According to r²SCAN, Pd3Sn deposited on AlP(001) has an interface energy of 0.62 J/m².